Cs2Na2MgCd3Sb4 (space group #8) / SevenNet-0 (machine-learned potential) / bulk modulus: 17 GPa
Mo4Ru5Rh3Co4 (space group Fmm2) / PET-OMat-S (machine-learned potential) / bulk modulus: 249 GPa
Ca3MgF8 (space group Immm) / PBE0 / bulk modulus: 73 GPa
ZrRhAs (space group #216) / PET-MAD-S 1.6 (machine-learned potential) / bulk modulus: 147 GPa
Sb4CuNiC2S4 (space group #8) / PET-OMat-S (machine-learned potential) / bulk modulus: 62 GPa
Pd8Cu (space group #139) / EAM (force field) / bulk modulus: 189 GPa
PtAuGa2 (space group #26) / r²SCAN / bulk modulus: 127 GPa
Sb4In2Se7SCl2 (space group #1) / PET-OMAD-S (machine-learned potential) / bulk modulus: 43 GPa
Nb2MnSi2 (space group #127) / MACE-MPA-0 (machine-learned potential) (remark: not the ground state) / bulk modulus: 138 GPa
wurtzite-stannite Ag2ZnGeS4 / GGA-PBEsol / bulk modulus: 68 GPa
CrAu8Ag2 (space group #2) / PET-OMat-S (machine-learned potential) (remark: not the ground state) / bulk modulus: 108 GPa
Ba2SrSnO (space group P4/mmm) / MACE-MPA-0 (machine-learned potential) / bulk modulus: 42 GPa
Rb2GeClI3 (space group #71) / PET-MAD-S 1.6 (machine-learned potential) / bulk modulus: 16 GPa
Au8Ag3Ga2 (space group Cmmm) / PET-OMat-S (machine-learned potential) / bulk modulus: 93 GPa
SrCoSi (space group #129) / GGA-PBEsol / bulk modulus: 41 GPa
Sc2NiCu6 (space group #12) / MACE-MPA-0 (machine-learned potential) / bulk modulus: 104 GPa